Computed values

Within rMS-RPBEl, Co<sub>5</sub>Ga<sub>3</sub> (Cmmm, no. 65) is found to have a total magnetic moment per atom of 0.7 Bohr magnetons per atom.
Within DFT-PBEsol, HfRuFeGe (F-43m, no. 216) is found to have a lowest q = 0 optical phonon frequency ν<sub>opt</sub> (minus sign if imaginary) of 183.6 1/cm, an optical reflectivity at a wavelength of 589 nm of 51.99 %, an extinction coefficient at 589 nm of 2.759 and a n(193 nm) of 1.658.